Calculated properties

- Cu3VO3 in P2_1: r2SCAN+U maximum magnetic moment on an individual atom 0.15 μB, net magnetization 0.02 T, magnitude of the spin polarisation P at the Fermi energy 44 %, E(lowest non-FM order) − E(FM) 6 meV per magnetic atom
- CaFe15As32 in C2/m: r2SCAN (remark: the magnetic order is undecided) maximum magnetic moment on an individual atom 1.79 μB, net magnetization 0.11 T, magnitude of the spin polarisation P at the Fermi energy 10 %
- BaFeTe3 in P1: r2SCAN maximum magnetic moment on an individual atom 3.11 μB, net magnetization 0.00 T, E(lowest non-FM order) − E(FM) -73 meV per magnetic atom
- LuMnF6 in I4/mmm: r2SCAN+U maximum magnetic moment on an individual atom 3.31 μB, net magnetization 0.00 T, E(lowest non-FM order) − E(FM) -1 meV per magnetic atom
- CuFe2GeC2O4F12 in C2/c: r2SCAN+rVV10 (remark: the magnetic order is undecided) maximum magnetic moment on an individual atom 3.99 μB, net magnetization 0.04 T, E(lowest non-FM order) − E(FM) -78 meV per magnetic atom
- CaFeO2 in P-421m: r2SCAN+U maximum magnetic moment on an individual atom 3.35 μB, net magnetization 0.00 T, E(lowest non-FM order) − E(FM) -92 meV per magnetic atom
- CsLiFeCrV2O9 in P2_1/m: r2SCAN maximum magnetic moment on an individual atom 3.83 μB, net magnetization 0.00 T, E(lowest non-FM order) − E(FM) -27 meV per magnetic atom
- VSeF2 in P-1: r2SCAN+U+rVV10 (remark: the magnetic order is undecided) maximum magnetic moment on an individual atom 1.74 μB, net magnetization 0.00 T, magnitude of the spin polarisation P at the Fermi energy 0.00 %, E(lowest non-FM order) − E(FM) -11 meV per magnetic atom
- Mn2HgGa in P4/mmm: r2SCAN maximum magnetic moment on an individual atom 3.79 μB, net magnetization 0.00 T, magnitude of the spin polarisation P at the Fermi energy 0.00 %, E(lowest non-FM order) − E(FM) -65 meV per magnetic atom
- CrF3 in I4/mcm: r2SCAN+U maximum magnetic moment on an individual atom 2.39 μB, net magnetization 0.00 T, E(lowest non-FM order) − E(FM) -37 meV per magnetic atom [experiment: CrF3 (R-3c): ordered moment 3 μB (for Cr, 4.2 K)]
- Fe2Nb4O13 in C2/m: r2SCAN+U+rVV10 maximum magnetic moment on an individual atom 3.93 μB, net magnetization 0.00 T, E(lowest non-FM order) − E(FM) -84.3 meV per magnetic atom
- Cu3GaO6 in Ibca: r2SCAN+U maximum magnetic moment on an individual atom 0.91 μB, net magnetization 0.00 T, E(lowest non-FM order) − E(FM) -12.9 meV per magnetic atom